Computed values

DFT-PBEsol predicts that orthorhombic NbMoSi [No. 69] has a polycrystalline P-wave velocity of 6.870 km s⁻¹, a polycrystalline shear wave velocity of 3.736 km s⁻¹ and a Debye temperature (elastic) of 502.6 K.
DFT-HSE06 predicts that monoclinic PbSnSSe [No. 10] (ε_biax = -0.8% in the (010) plane) has a total energy per atom referenced to zero strain of 1.765 meV per atom and an avg. in-plane stress (+ = tension) of -0.625 GPa.